Within HSE06 hybrid DFT, WMoSc2Mg2O8 (C2/m, No. 12) (pressure: 10 GPa) (remark: not the ground state) is found to have an a of 10.41 Å, a cell parameter along the b axis of 6.223 Å, a unit cell dimension c of 5.676 Å, a density ρ of 5.869 g/cm^3, a mean nearest-neighbour (NN) spacing of 1.969 Å and a shortest Mg–neighbor distance in the first coordination shell of 1.916 Å.
Within r2SCAN meta-GGA, Li4Ge4AsP3 (R3m) is found to have a density ρ of 3.494 g/cm^3, a mean nearest-neighbour (NN) spacing of 2.516 Å, an a of 7.235 Å, a unit cell dimension c of 15.29 Å, a mean separation ⟨d⟩ between phosphorus and its 6 closest neighbors of 2.568 Å and a mean separation ⟨d⟩ between arsenic and its 6 closest neighbors of 2.617 Å.